First-principles data

Pb2SSe [P4/nmm], +1.5% biaxial strain in the (001) plane, other dimensions held / WC / direction-averaged hole mass m_h (harmonic mean): 0.129 m_0
AsPN2Cl4 [Cm], +4.5% uniaxial strain along [010], other dimensions held / PBE+D3(BJ) (remark: doubtful) / direction-averaged hole mass m_h (harmonic mean): 3.797 m_0
monoclinic Sc2InAlN4 [#10] / DFT-PBE (remark: doubtful) / direction-averaged hole mass m_h (harmonic mean): 0.461 m_0
monoclinic WMoO6 [#4] / DFT (r2SCAN) / direction-averaged hole mass m_h (harmonic mean): 1.653 m_0
CsPbCl2Br perovskite [#123], -2% uniaxial strain along [100] / DFT-PBE / direction-averaged hole mass m_h (harmonic mean): 0.185 m_0 / E(ε) − E(0): 2.542 meV atom⁻¹ / uniaxial normal stress (compression negative): -1.049 GPa
ilmenite-type MgGeO3 [R-3], -0.75% uniaxial strain along [11-20] / DFT (LDA) (remark: doubtful) / direction-averaged hole mass m_h (harmonic mean): 1.786 m_0
InGaSTe [Pm], +2.4% biaxial strain in the (001) plane / DFT-PBE (remark: doubtful) / direction-averaged hole mass m_h (harmonic mean): 1.029 m_0
NaCl-type RbBr, -2% uniaxial strain along [001] / DFT-PBEsol / direction-averaged hole mass m_h (harmonic mean): 1.319 m_0 / E(ε) − E(0): 1.802 meV atom⁻¹ / uniaxial normal stress (compression negative): -0.747 GPa
cubic PbTiO3 [#221], on the lattice of PbSnO3 / DFT-PBE (remark: doubtful) / direction-averaged hole mass m_h (harmonic mean): 1.733 m_0
Hf2ZrTiO8 [C222] / DFT-PBEsol (remark: doubtful) / direction-averaged hole mass m_h (harmonic mean): 2.888 m_0
cubic Ba2ZrPbO6 [#225], -0.75% biaxial strain in the (111) plane / DFT (r2SCAN) (remark: doubtful) / direction-averaged hole mass m_h (harmonic mean): 1.297 m_0
Sn3GeSSe7, sheet, +1% biaxial strain in its plane / DFT-PBE / direction-averaged hole mass m_h (harmonic mean): 0.373 m_0 / E(ε) − E(0): 1.957 meV atom⁻¹ / mean in-plane 2D stress (positive = tensile): 0.762 N/m
tetragonal Ba2CaWO6 [#87], -4.5% biaxial strain in the (110) plane / vdW-DF (remark: doubtful) / direction-averaged hole mass m_h (harmonic mean): 2.359 m_0
trigonal CdZn3S4 [#156], +1.2% uniaxial strain along [1-100] / DFT (r2SCAN) / direction-averaged hole mass m_h (harmonic mean): 0.546 m_0 / E(ε) − E(0): 0.749 meV atom⁻¹ / uniaxial normal stress (compression negative): 0.957 GPa
Li2NbBiO6 [R-3], +1.5% biaxial strain in the (0001) plane / DFT-PBE / direction-averaged hole mass m_h (harmonic mean): 2.341 m_0 / E(ε) − E(0): 2.797 meV atom⁻¹ / average in-plane stress (tensile positive): 2.806 GPa
monoclinic InSc2BN4 [#8], +0.75% biaxial strain in the (010) plane / RPBE (remark: doubtful: this method may have relaxed the cell to another structure than the given one) / direction-averaged hole mass m_h (harmonic mean): 1.248 m_0 / E(ε) − E(0): 0.342 meV atom⁻¹ / average in-plane stress (tensile positive): 0.641 GPa
monoclinic BaLaBiH8 [#5] / PBEsol+D3(BJ) / direction-averaged hole mass m_h (harmonic mean): 0.368 m_0
Pb2TiSnO6 [Pmm2] / DFT (LDA) / direction-averaged hole mass m_h (harmonic mean): 0.546 m_0
andalusite (Al2SiO5), -2.25% biaxial strain in the (001) plane / mBJ / direction-averaged hole mass m_h (harmonic mean): 3.863 m_0
thortveitite-type Mg2As2O7, -1% uniaxial strain along [100] / DFT-PBE / direction-averaged hole mass m_h (harmonic mean): 1.399 m_0 / E(ε) − E(0): 0.428 meV atom⁻¹ / uniaxial normal stress (compression negative): -0.923 GPa
SnSiGe2 [I-42d], -3% biaxial strain in the (001) plane / DFT-PBE / direction-averaged hole mass m_h (harmonic mean): 0.089 m_0
cubic RbH [#225], on the lattice of KH / AM05 / direction-averaged hole mass m_h (harmonic mean): 0.664 m_0
ScFeAl2O6 [P-3m1] / DFT-PBE (remark: not the ground state; doubtful: the gap is so narrow that the bands may be inverted) / direction-averaged hole mass m_h (harmonic mean): 2.608 m_0
spinel CdGa2O4 / r2SCAN+D4 (remark: doubtful) / direction-averaged hole mass m_h (harmonic mean): 1.394 m_0
orthorhombic WMoS4 [#51], at 2 GPa / GFN1-xTB (tight binding) / direction-averaged hole mass m_h (harmonic mean): 0.754 m_0
monoclinic Sc3Zn2InO8 [#8], +0.5% biaxial strain in the (010) plane / DFT-PBE / direction-averaged hole mass m_h (harmonic mean): 1.017 m_0 / E(ε) − E(0): 0.321 meV atom⁻¹ / average in-plane stress (tensile positive): 1.009 GPa
rhombohedral CdZn4Se5 [#160], -0.5% biaxial strain in the (0001) plane / DFT-PBEsol / direction-averaged hole mass m_h (harmonic mean): 0.279 m_0 / E(ε) − E(0): 0.534 meV atom⁻¹ / average in-plane stress (tensile positive): -0.582 GPa
tetragonal WO3 [#129], -1.5% biaxial strain in the (100) plane, other dimensions held / DFT (r2SCAN) (remark: doubtful) / direction-averaged hole mass m_h (harmonic mean): 1.595 m_0
orthorhombic GeSnO3 [#38] / RPBE / direction-averaged hole mass m_h (harmonic mean): 1.798 m_0
orthorhombic GeSi15 [#38], +0.5% biaxial strain in the (010) plane / DFT-PBEsol / direction-averaged hole mass m_h (harmonic mean): 0.216 m_0 / E(ε) − E(0): 0.655 meV atom⁻¹ / average in-plane stress (tensile positive): 1.026 GPa
monoclinic GeSiN2O [#4], +1.5% biaxial strain in the (100) plane, other dimensions held / DFT-PBE / direction-averaged hole mass m_h (harmonic mean): 5.186 m_0 / E(ε) − E(0): 4.295 meV atom⁻¹ / average in-plane stress (tensile positive): 3.792 GPa
cubic BaTiO3 [Pm-3m] / DFT-PBEsol (remark: doubtful) / direction-averaged hole mass m_h (harmonic mean): 1.159 m_0